OH⁻-induced Si-O bond cleavage of the Si(CH<sub>2</sub>CH<sub>2</sub>CF<sub>3</sub>)(OH)<sub>2</sub>-OSiH<sub>3</sub> cluster (low-k film or silane monolayer model) in aqueous solution, associative pathway, 3 additional explicit waters, etchant concentration 1 mol/L; ωB97M-V/C-PCM//B3LYP-D4 (remark: this method missed its lab check; the change with temperature is unreliable); log10 of the pseudo-first-order Eyring rate constant per bond in s⁻¹ at 80 °C and 1 mol/L etchant: 5.2
aqueous Si-O scission with HF<sub>2</sub>⁻ as the etching species (SiF<sub>3</sub>-OSi(OH)<sub>3</sub> cluster for SiO<sub>2</sub>), associative pathway, 6 additional explicit waters, etchant concentration 1 mol/L; r²SCAN-D4/SMD//B3LYP-D4 (remark: this method missed its lab check; the change with temperature is unreliable); log10 of the pseudo-first-order Eyring rate constant per bond in s⁻¹ at 80 °C and 1 mol/L etchant: 8.6
the aqueous cleavage of the Si-Ge bond of Si(GeH3)2(OH)-GeH3 (a cluster model of SiGe) by water (helped by NH3), 3 further explicit waters, etchant at 1 mol/L, direct path with no adduct; r²SCAN-D4/SMD//B3LYP-D4 (remark: this method missed its lab check; the change with temperature is unreliable; ωB97M-V's barriers for Ge and SiGe are far above those from measured etch rates); log10 of the pseudo-first-order Eyring rate constant per bond in s⁻¹ at 80 °C and 1 mol/L etchant: 4.7
aqueous-phase rupture of the Si–O linkage by the OH⁻ ion in titanium silicate modeled as the cluster SiF<sub>3</sub>-OTi(OH)<sub>3</sub>, associative pathway, 3 additional explicit waters, etchant concentration 1 mol/L; r²SCAN-D4/SMD//B3LYP-D4 (remark: this method missed its lab check; the change with temperature is unreliable; the metal has fewer neighbors than in many solids, so may react far more easily than its film; the metal may hold too few waters; forms with a further bridge, which can be much lower, were left out); log10 of the pseudo-first-order Eyring rate constant per bond in s⁻¹ at 80 °C and 1 mol/L etchant: 3.8
wet-etch step in which aqueous HF breaks the Ge-O bond of GeH<sub>2</sub>(GeH<sub>3</sub>)-OH (a cluster representing germanium), associative pathway, 3 additional explicit waters, etchant concentration 1 mol/L; ωB97M-V/C-PCM//B3LYP-D4 (remark: this method missed its lab check); log10 of the pseudo-first-order Eyring rate constant per bond in s⁻¹ at 25 °C and 1 mol/L etchant: 0.4
aqueous Ga-N scission with the HF/H<sub>3</sub>O⁺ pair as the etchant (Ga(NH<sub>2</sub>)<sub>2</sub>(NH<sub>3</sub>)-NHGa(NH<sub>2</sub>)<sub>2</sub>(NH<sub>3</sub>) cluster for GaN), 3 additional explicit water molecules, 1 M preassociated etchant, incoming ligand binds to the metal first; LC-ωPBE-D3(BJ)/SMD//B3LYP-D4 (remark: this method missed its lab check; the change with temperature is unreliable; the metal has fewer neighbors than in many solids, so may react far more easily than its film; the metal may hold too few waters; ωB97M-V's barriers on metals are below measured ones; forms with a further bridge, which can be much lower, were left out); base-10 logarithm of the per-bond Eyring rate in s⁻¹ at 80 °C and a pre-associated etchant concentration of 1 mol L⁻¹: 2.8
aqueous Si-Ge scission with the HF/H<sub>3</sub>O⁺ pair as the etchant (Si(GeH<sub>3</sub>)<sub>2</sub>(OH)-GeH<sub>3</sub> cluster for SiGe), 1 M pre-complexed etchant, +3 explicit H2O, associative route; ωB97M-V/C-PCM//B3LYP-D4 (remark: this method missed its lab check; the change with temperature is unreliable; ωB97M-V's barriers for Ge and SiGe are far above those from measured etch rates); base-10 logarithm of the per-bond Eyring rate in s⁻¹ at 80 °C and a pre-associated etchant concentration of 1 mol L⁻¹: -7.7
attack of HF<sub>2</sub>⁻(aq) that breaks the Sn–O bond of SnF<sub>3</sub>-OSi(OH)<sub>3</sub> (a cluster representing tin silicate), microsolvated by 3 extra waters, 1 mol/L etchant, metal binds the entering ligand first; LC-ωPBE-D3(BJ)/SMD//B3LYP-D4 (remark: this method missed its lab check; the change with temperature is unreliable; the metal has fewer neighbors than in many solids, so may react far more easily than its film; the metal may hold too few waters; ωB97M-V's barriers on metals are below measured ones; forms with a further bridge, which can be much lower, were left out); log10 of the pseudo-first-order Eyring rate constant per bond in s⁻¹ at 80 °C and 1 mol/L etchant: 4.2
the aqueous cleavage of the Si-Si bond of SiH(SiH3)2-SiH3 (a cluster model of silicon) by F⁻, 2 further explicit waters, etchant at 1 mol/L, associative path; DLPNO-CCSD(T)/CBS//B3LYP-D4 plus ωB97M-V/SMD solvation (remark: this method missed its lab check; the change with temperature is unreliable); log10 of the pseudo-first-order Eyring rate constant per bond in s⁻¹ at 80 °C and 1 mol/L etchant: -4.4
F⁻-induced W–O bond scission in the WO<sub>3</sub> model cluster WO<sub>2</sub>(OH)-OWO<sub>2</sub>OH in water, microsolvated by 3 extra waters, 1 mol/L etchant, metal binds the entering ligand first; PBE0-D3(BJ)/SMD//B3LYP-D4 (remark: this method missed its lab check; the change with temperature is unreliable; rough, as its top isn't a saddle; the metal has fewer neighbors than in many solids, so may react far more easily than its film; the metal may hold too few waters; ωB97M-V's barriers on metals are below measured ones; forms with a further bridge, which can be much lower, were left out); log10 of the pseudo-first-order Eyring rate constant per bond in s⁻¹ at 80 °C and 1 mol/L etchant: 6.1
Ga-N bond breaking by H<sub>3</sub>PO<sub>4</sub>(aq) in GaN modeled as a Ga(NH<sub>2</sub>)<sub>2</sub>(NH<sub>3</sub>)-NHGa(NH<sub>2</sub>)<sub>2</sub>(NH<sub>3</sub>) cluster, microsolvated by 3 extra waters, 1 mol/L etchant, metal binds the entering ligand first; r²SCAN-D4/SMD//B3LYP-D4 (remark: this method missed its lab check; the change with temperature is unreliable; the metal has fewer neighbors than in many solids, so may react far more easily than its film; the metal may hold too few waters; ωB97M-V's barriers on metals are below measured ones; forms with a further bridge, which can be much lower, were left out); log10 of the pseudo-first-order Eyring rate constant per bond in s⁻¹ at 80 °C and 1 mol/L etchant: 6.6; log10 of the pseudo-first-order Eyring rate constant per bond in s⁻¹ at 160 °C and 1 mol/L etchant: 7.8
aqueous reaction of water with the SiO<sub>2</sub> model cluster Si(OH)<sub>2</sub>F-OSiH<sub>3</sub> that breaks the Si–O bond, no added explicit waters, c(etchant) = 1 mol dm⁻³, via an associative pathway; r²SCAN-D4/SMD//B3LYP-D4 (remark: this method missed its lab check; the change with temperature is unreliable); decadic logarithm of the Eyring–Polanyi rate per bond in s⁻¹ at 80 °C in neat water: -5.3; decadic logarithm of the Eyring–Polanyi rate per bond in s⁻¹ at 160 °C in neat water: -2.9
the aqueous cleavage of the Si-Ge bond of Si(GeH3)(OH)2-GeH3 (a cluster model of SiGe) by HF with HCl, 3 further explicit waters, etchant at 1 mol/L, its parts already together, associative path; r²SCAN-D4/SMD//B3LYP-D4 (remark: this method missed its lab check; ωB97M-V's barriers for Ge and SiGe are far above those from measured etch rates); base-10 logarithm of the per-bond Eyring rate in s⁻¹ at 25 °C and a pre-associated etchant concentration of 1 mol L⁻¹: 0.2
aqueous Sn–N bond scission via acid hydrolysis with H<sub>3</sub>O⁺ in a SnF<sub>3</sub>-NHSn(OH)<sub>3</sub> cluster representing the oxidized surface of tin nitride, microsolvated by 3 additional H2O, c(etchant) = 1 mol/L, bond hydrolysis; r²SCAN-D4/SMD//B3LYP-D4 (remark: this method missed its lab check; the change with temperature is unreliable; the metal has fewer neighbors than in many solids, so may react far more easily than its film; the metal may hold too few waters; ωB97M-V's barriers on metals are below measured ones; forms with a further bridge, which can be much lower, were left out); log10 of the pseudo-first-order Eyring rate constant per bond in s⁻¹ at 80 °C and 1 mol/L etchant: -0.8; log10 of the pseudo-first-order Eyring rate constant per bond in s⁻¹ at 160 °C and 1 mol/L etchant: 1.7
the aqueous cleavage of the Ge-Ge bond of Ge(OH)3-GeH3 (a cluster model of germanium) by acid hydrolysis with H3O⁺, 3 further explicit waters, etchant at 1 mol/L, associative path; LC-ωPBE-D3(BJ)/SMD//B3LYP-D4 (remark: this method missed its lab check; the change with temperature is unreliable; probably too high, as the hydronium must stay beside the bond; ωB97M-V's barriers for Ge and SiGe are far above those from measured etch rates); log10 of the pseudo-first-order Eyring rate constant per bond in s⁻¹ at 80 °C and 1 mol/L etchant: -22.0; log10 of the pseudo-first-order Eyring rate constant per bond in s⁻¹ at 160 °C and 1 mol/L etchant: -17.7
cleavage of the Hf–O bond by H<sub>2</sub>O<sub>2</sub> (O–O bond retained) in water for the Hf(OH)<sub>3</sub>-OHf(OH)<sub>3</sub> cluster model of HfO<sub>2</sub>, microsolvated by 3 extra waters, 1 mol/L etchant, metal binds the entering ligand first; ωB97M-V/SMD//B3LYP-D4 (remark: this method missed its lab check; the metal has fewer neighbors than in many solids, so may react far more easily than its film; the metal may hold too few waters; ωB97M-V's barriers on metals are below measured ones; forms with a further bridge, which can be much lower, were left out); log10 of the pseudo-first-order Eyring rate constant per bond in s⁻¹ at 25 °C and 1 mol/L etchant: 2.4